When an O–O defect pair (O(P)–O(P)) in zinc-blende InP (ground-state structure at each charge state q) is calculated with DD-r2SCAN, the relaxation volume in charge state +2 with the Fermi level at the valence band maximum is -21.1 Å³, the relaxation volume of the defect with charge +2, electron chemical potential at the CBM is 7.0 Å³, the minimum dE_f/dε over defect orientations for biaxial tensile strain in the (001) plane, q = +2, EF at the VBM is 71 meV/%, the (dE_f/dε_∥)_max over orientations, (001) biaxial strain, tension positive, q = +2, EF = E_VBM is 92 meV/%, the rate of change of the formation energy with uniaxial-stress tensile strain along [110], q = +2, Fermi energy at the valence band edge, lowest value over orientations is -18 meV/% and the strain coefficient of the formation energy (tension positive) for uniaxial loading along [110] with free lateral relaxation, most positive over orientations, charge +2, Fermi level at EV is 88 meV/%.